crystal	symmetry	system	method	remark	residual resistivity ρ_0 [μΩ cm]	ratio of residual resistivity ρ_0 to defect content [μΩ cm per % of sites]
RuAl	Pm-3m, cubic	fluorine atoms randomly occupying ruthenium lattice sites, 11.8 defects per 100 lattice sites, i.e. 24% of the Ru sublattice, static lattice, directionally averaged	PBEsol + Kubo-Greenwood	the lattice partly rebuilt itself on relaxing	147	12